Computed values

When CdSiCl₆ [R-3, no. 148] is calculated with DFT-PBEsol, the formation energy is -1.0 eV/atom.

When Rb₂N₂F [C2/m, no. 12] is calculated with DFT-r2SCAN, the mass per unit volume is 3.369 g/cc, the average nearest-neighbor distance is 2.158 angstrom, the a-axis length is 7.314 angstrom, the lattice parameter b is 3.999 angstrom, the unit cell dimension c is 7.941 angstrom and the interaxial angle β in the conventional cell is 112.3 deg.

When Hf₃Cr₂C₄N [R3m, no. 160] is calculated with PBEsol+DMFT, the largest persistent d-electron local moment in the paramagnet is 1.197 Bohr magnetons, the instantaneous d-shell moment (maximum over sites) is 2.198 Bohr magnetons and the m*/m_band is 2.676.

We ran PBEsol+DMFT on VSi2C3 [Cmc21] (on the lattice of MoSi2C3) and found that its computed bandgap is 0.0 eV.

We ran TPSS on Sc₃RhCu₂Al₃ [P-62m, no. 189] and found that its DOS within ~0.2 eV of EF is 0.830 states/eV per atom.

We ran PBEsol+DMFT on HfNbCrN₃ [C2/c, no. 15] and found that its largest persistent d-electron local moment in the paramagnet is 2.585 Bohr magnetons and its instantaneous d-shell moment (maximum over sites) is 2.879 Bohr magnetons.

When SrCaPd₂Sn₄Si₂ [C2, no. 5] is calculated with PET-OMAD-S (machine-learned potential) (remark: doubtful: it relaxed to a cell whose proportions differ from the given one's by over 8%), the V/N is 23 Å³ per atom.

We ran DFT-HSE06 on La4O3 [I4/mmm] (+1% biaxial strain in the (001) plane, other dimensions held) and found that its DOS within ~0.2 eV of EF is 0.490 states/eV per atom.